Computed values

[RPBE on r2SCAN geometries] P_Zr substitutional defect in amorphous Ru50Zr50, average over sites (remark: not checked against measurements; a learned potential made the glass; only 1 site gave a value; sites were chosen for an easy hop of the host's atom): jump barrier into an adjacent zirconium vacancy = 0.14 eV